Computed values

When MgAgBaCl6 (space group C2) is calculated with r²SCAN+rVV10, the electron DOS mass m_de is 7.8 m_0, the effective density of states in the conduction band at room temperature is 5.5e+20 cm⁻³, the spacing of the two lowest conduction bands in the spin channel of the CBM is 4.68 eV, the hole effective mass m_p* is 5.2 m_0, the hole DOS mass m_dh is 5.0 m_0 and the effective density of states at the valence band edge at room temperature is 2.8e+20 cm⁻³. We ran r²SCAN+rVV10 on C16H12I2N4 (space group P21/c) and found that its electron DOS mass m_de is 13 m_0, its effective density of states in the conduction band at room temperature is 1.1e+21 cm⁻³, its energy difference between the first and second conduction bands is 0.00 eV, its hole effective mass m_p* is 2.3 m_0, its hole DOS mass m_dh is 5.9 m_0 and its effective density of states at the valence band edge at room temperature is 3.6e+20 cm⁻³. When Fe2CaSi4O12 (space group C2) is calculated with r²SCAN+U, the electron DOS mass m_de is 24 m_0, the effective density of states in the conduction band at room temperature is 3e+21 cm⁻³, the spacing of the two lowest conduction bands in the spin channel of the CBM is 0.01 eV, the hole effective mass m_p* is 5.3 m_0, the hole DOS mass m_dh is 5.6 m_0 and the effective density of states at the valence band edge at room temperature is 3.4e+20 cm⁻³. We ran r²SCAN+U on CsCrAs2O8 (space group C2/m) and found that its electron DOS mass m_de is 3.7 m_0, its effective density of states in the conduction band at room temperature is 1.8e+20 cm⁻³, its spacing of the two lowest conduction bands in the spin channel of the CBM is 0.13 eV, its absolute energy difference between the majority- and minority-spin conduction band edges is 1.46 eV, its hole effective mass m_p* is 3.9 m_0 and its hole DOS mass m_dh is 4.8 m_0.